Simulation summary

formula & system & theory & remark & Cu 2p3/2 binding energy (referenced to the Fermi level, calibrated to one measured line) [eV] & ΔE$_{B}$(Cu 2p3/2) relative to the substrate line [eV] \\
\hline
bare Cu(111) & surface Cu atom (bonded to 9 Cu, and to Sc of the adsorbate; level with the adsorbate-free surface's top heavy atom) beside intact adsorbed ScCp3, coverage 1.14 per nm² & PBEsol ΔSCF on r²SCAN+rVV10 geometries & its lab check passed, but had no case like this; partly dissociated, with a bond stretched by over 18% & 932.64 & -0.18 \\